compound	symmetry	system	functional	remark	result	experiment
TiBaAs2	#194	(0001)-plane biaxial strain: +2.4%	HSE06 hybrid DFT	doubtful	strain energy Es 9.157 meV/atom	-
B2Al4P3As3	#156	-	r2SCANh	-	calculated minimum direct energy gap 1.156 eV	-
B4P3Sb	#156	-	MACE-MPA-0 (machine-learned potential)	-	lowest optical phonon frequency at Γ (imaginary shown as negative) 85.95 1/cm	-
MgCdS2	R3m	-	evGW0@r2SCAN	-	calculated minimum direct energy gap 3.476 eV	-
SrNiAu2	R3m	-	PET-OMat-S (machine-learned potential)	-	formation energy -0.38 eV per atom	-
AgNa4Cl5	#166	-	WC	-	calculated minimum direct energy gap 2.886 eV	-
Zn2C	P63/mmc	-	PET-MAD-S 1.6 (machine-learned potential)	-	formation energy 0.87 eV per atom	-
VZr2CN2	Imm2	-	HSE06 hybrid DFT	-	formation energy -1.27 eV per atom	-
ZnNi2Sc3	#123	-	r2SCAN meta-GGA	-	G_Hill 48.35 GPa; E_Hill 125.5 GPa; elastic stiffness coefficient c11 165.4 GPa; elastic stiffness coefficient c12 81.19 GPa; elastic stiffness coefficient c13 69.68 GPa; elastic stiffness coefficient c33 159.5 GPa	-
SnGe9	#44	-	SCAN	-	N(E) within ~0.4 eV of EF 0.038 states/eV per atom	-
Sr4SSe3	#65	-	PET-OMat-S (machine-learned potential)	-	lowest optical phonon frequency at Γ (imaginary shown as negative) 69.98 1/cm	-
Ni2PdInSn2	Imma	-	HISS	-	average volume per atom 17.9 Å^3/atom	-
NiZr3O	#63	(001)-plane biaxial strain: +2%	DFT (PBEsol)	-	N(E) within ~0.2 eV of EF 0.723 states/eV per atom; strain energy Es 11.91 meV/atom; mean biaxial stress (tension positive) 5.877 GPa	-
YbPdCu4	F-43m	-	HSE06 hybrid DFT	-	calculated bandgap energy 0.00 eV	band gap 0 eV (a metal, no gap)
GaAuS2	#122	-	rVV10	-	calculated bandgap energy 0.00 eV	-
Al8YSr3	#156	-	r2SCAN meta-GGA	-	formation energy -0.32 eV per atom	-